With r²SCAN, we obtain for an O atom (bonded to 2 In and 1 Ga at 1.85 to 2.13 Å) in amorphous phase of InGaZnO4 (3 K/ps quench) (defect-free, quenched sample 2) (remark: such values missed their lab check; a learned potential made the glass) a C_Q (e²qQ/h) of ¹⁷O of 5.97 MHz and an asymmetry parameter η of the electric field gradient tensor of 0.10.